compound & space group & system & method & remark & highest-frequency Γ mode without LO–TO splitting [cm⁻¹] \\
\hline
marcasite-type FeSe2 & Pnnm & - & DFT-PBE & doubtful; without LO-TO splitting & 309 \\
HfNi3Si3Ge & #6 & - & PET-OMat-S (machine-learned potential) & without LO-TO splitting & 436 \\
Ag2CoAl & P4/mmm & at 2 GPa & PET-OMAD-S (machine-learned potential) & without LO-TO splitting & 287 \\
hexagonal close-packed Rh & - & uniaxially strained by +2.4% along [11-20], zero transverse strain & MEAM (force field) & without LO-TO splitting & 311 \\